- PbSn4S5 (I4): HISS calculated minimum direct band gap 0.583 eV, direction-averaged hole mass mh (harmonic mean) 0.230 m₀
- La3SnSb2 (100) (Immm), film 9.0 angstroms in thickness: DFT (r2SCAN) (remark: doubtful) electron work function 3.65 eV